[B3LYP-D4/C-PCM] third transition state in the aqueous cleavage of the Si-N bond of Si(NH2)F2-N(SiH3)2 (a cluster model of silicon nitride) by two HF, 3 further explicit waters, etchant at 1 mol/L, its parts already together, associative path; at this point: 2 H transfers: Si–N(leaving group) distance = 1.910 Å, modulus of the imaginary frequency ωi = 498 1/cm
[r2SCAN+rVV10] hydroxylated hexagonal La2O3(0001), with 10.0 OH per nm², band of the O-H stretch of hydrogen-bonded OH bonded to Hf and two La (one mode per cell) at the reacting site after the step O-H* + HfCl4 → O-HfCl3* + HCl, 1.2 nm² cell (remark: one of several forms of this termination; the product may have lower forms): average bond length for the stretching mode = 0.972 Å, bond-parallel Cartesian force constant k∥ between the two bonded atoms = 44.5 eV/Å², length of the H···O hydrogen bond = 2.10 Å
[r²SCAN] ZnTe:I (F-43m, N_I = 5.6×10²⁰ cm⁻³, 3.12% of Te sites), periodic impurity array (q = 0), undoped r2SCAN+rVV10 latt. params., w/o SOC (remark: the same calculation in HSE06 missed its lab check; the sampled k-points may miss some valleys): increase in the absorption threshold energy on adding the same number of electrons to the undoped host in jellium = 0.623 eV, optical effective mass of the undoped host with the same number of electrons added in a jellium background = 0.251 m_e, bare plasma frequency ωp of the dopant-free host with equally many electrons in jellium = 1.75 eV
[transition-state theory on rev-vdW-DF2//r2SCAN+rVV10] otherwise clean Si(001)-2×1, with its top layer of Ge, reaction SiH2Cl* → SiH2* + Cl* (decomposition of an adsorbed fragment; the group's Cl moves to a surface Ge atom that is three or more bonds from its site, and its Si atom bonds to a surface Ge atom that is two bonds from its site) at the two atoms of one dimer (Ge-SiH2Cl and Ge-Cl), 2.36 nm² cell (remark: r2SCAN+rVV10 missed its lab check on barriers; the reference surface relaxed to a lower form): log10 of k in 1/s for the activated step at a temperature of 400 °C = 6.6, log10 of k in 1/s for the activated step at a temperature of 600 °C = 7.8, log10 of k in 1/s for the activated step at a temperature of 800 °C = 8.5, log10 of k in 1/s for the activated step at a temperature of 1000 °C = 9.0
[PW6B95-D3(BJ)//ωB97X-D3(BJ)] the gas-phase ligand exchange Ni(CH3)Cl + Al(CH3)3 → Ni(CH3)2 + Al(CH3)2Cl (remark: not checked against measurements; a ground state's spin is unsure): enthalpy change of the reaction at 298 K = -2.7 kJ/mol
[HSE06 on r2SCAN geometries] amorphous Ga-Zn oxide (Ga:Zn = 5:1), O atom (bonded to 3 Ga; 2.91 Å from the defect) at interstitial H (charge -1; as H on metal; nearest metals Ga at 1.5 Å, Ga at 2.5 Å, Ga at 2.8 Å, Ga at 2.9 Å and Ga at 2.9 Å) (remark: such values missed their lab check; a learned potential made the glass; usually not the lowest form at this charge; includes a lasting rearrangement of the glass): ¹⁷O quadrupole coupling C_Q (eQV_zz/h) = 5.45 MHz
[PBEsol] bare Mo(110), band of the symmetric C-H stretch of CH2 bonded to C and Ru (mixed with the antisymmetric C-H stretch of CH3 bonded to C; 2 modes per cell) at the reacting site after the step Ru(dmbd)(CO)3 → Ru(dmbd)(CO)2* + CO* (dmbd = 2,3-dimethylbutadiene), 1.1 nm² cell (remark: such values missed their lab check in r2SCAN+rVV10; the product may have lower forms): ω_harm (intensity-weighted mean) = 3031 1/cm
[HSE06 ΔSCF on r2SCAN+rVV10 geometries] amorphous Ta2O5 with 4.7 OH per nm², surface O atom (bonded to 2 Ta; 1.9 Å below the adsorbate-free surface's top heavy atom) beside the adsorbed product of the step O-H* + O-AlMe(OiPr)* → (O)2Al(OiPr)* + CH4 (earlier: AlMe2(OiPr) monomer binds at O-H and loses Me as CH4), coverage 0.79 per nm² (remark: its lab check passed, but had no case like this; one small patch, and a learned potential made the glass; the surface is metastable, as it has a lower form; the product may have lower forms): BE(O 1s) relative to E_vac of the surface prior to adsorption (single-line experimental calibration) = 534.74 eV, ΔBE(O 1s) vs. the substrate peak = -0.57 eV
[r2SCAN on HSE06 geometries] cubic Y2O3, Si_{Y}-Ca_{Y} complex, charge -1, spin 1/2, on the Y site with 6 O at a mean 2.28 Å and the Y site with 6 O at a mean 2.28 Å, about C1 symmetry, nucleus: Y with 6 O at 2.20 to 2.66 Å, with the most spin (remark: hardly checked against measurements for such a metal; this charge is never the stable one; the orbital term is left out, and may be large; the isotropic part lacks core polarization): isotropic hyperfine constant a of yttrium-89 = -79.1 MHz, A_dip(⁸⁹Y) (A∥ = A_iso + 2A_dip) = -4.39 MHz
[DD-PBE0 on HSE06 geometries] InGaZnO4 (P2/m), Li on Zn's site next to W on In's site, Ga and Zn ordered in rows, charge +1, spin 1/2, on the In site with 6 O at a mean 2.19 Å, about C1 symmetry, nucleus: Zn with 4 O at 1.94 to 2.06 Å, 3.51 Å from the atom with the most spin (remark: sensitive to the k-mesh; the isotropic part lacks core polarization): isotropic hyperfine coupling constant of ⁶⁷Zn = 4.39 MHz, ⁶⁷Zn anisotropic hyperfine constant b (A∥ = a + 2b) = 0.29 MHz
[HSE06 + transition-state theory with a kT/h prefactor] single O vacancy in the near-interface region of an amorphous SiO2/(-201)-oriented β-Ga2O3 structure, 0.9 Å into the β-Ga2O3 from interface 2, total charge +1, reaction: H in the O vacancy → the vacancy + H on a nearby anion (remark: one path at one site in one model; the products have a lower arrangement; not checked against measurements): decadic logarithm of the ZPVE-corrected rate constant of the reverse reaction in s⁻¹ at 125 °C = 8.7, decadic logarithm of the ZPVE-corrected rate constant of the reverse reaction in s⁻¹ at 400 °C = 10.7
[RPBE on r2SCAN geometries] cubic HfC (Fm-3m, no. 225), dissolved Zn, element-rich limits at μi = μi(pure element) or where a vacancy formation energy reaches zero, other compounds neglected (remark: not checked against measurements): equilibrium interstitial diffusion activation energy Q in the Hf-rich limit, measured from its lowest-energy site = 5.39 eV, equilibrium interstitial diffusion activation energy Q in the C-rich limit, measured from its lowest-energy site = 4.27 eV
[r2SCAN ΔSCF on HSE06 geometries] epitaxial Al0.25Ga0.75N constrained to the in-plane lattice of its GaN(0001) substrate, N atom (bonded to 4 Ga at 1.91 to 1.96 Å; 3.2 Å from the defect's centre; 1.6 Å into the GaN from the interface at the Ga face (0001) of GaN) at an N vacancy with added O (charge +1; 1.6 Å into the GaN from the interface at the Ga face (0001) of GaN) in a stack (remark: atoms' shifts narrowly missed their lab check; one small model of the interface; the alloy is an ordered stand-in): N 1s binding energy shift with respect to the same atom without the defect = 0.46 eV
[TASK] missing O atom with F added, near the boundary of amorphous Al2O3 on amorphous SiO2, within non-crystalline Al2O3, 2.1 Å from interface no. 1 (remark: one site in one model; a metastable level in HSE06; the same calculation in HSE06 missed its lab check): thermodynamic charge-state transition energy (+1/0) measured from the valence band top of amorphous Al2O3 = 4.71 eV
[r2SCAN+rVV10] (0001)-oriented wurtzite Al0.67Sc0.33N between short-circuited titanium-terminated TiN(111) electrodes, 8 cation planes thick, ordered alloy with zigzag chains of the rarer cation, rock-salt TiN strained to fit the film, abrupt single-domain model, polarized from bottom to top, with one added N atom in the layer of cation plane 7 from the bottom, one per 55 Å², neutral cell (remark: not checked against measurements; the electrode is strained by up to 5.6%; the defect may be spread over several sites): ΔEf(added N), N2 reference at 0 K, uncorrected = 2.33 eV, defect-induced Bader electron gain of the bottom electrode's own atoms = 0.13, net electrons gained by the top electrode's host atoms from the defect (QTAIM) = -1.12, Bader charge of the added N = -1.29 e
[HSE06] wurtzite ZnO (P63mc), Cu on Zn's site next to N on O's site, charge -1, spin 1/2, about C3v symmetry, nucleus: Cu with 1 N at 1.87 Å and 3 O at 2.04 Å, part of the defect and with the most spin (remark: transition-metal guests' couplings missed their lab check; the orbital term is left out, and may be large): ⁶³Cu anisotropic hyperfine constant b (A∥ = a + 2b) = 282 MHz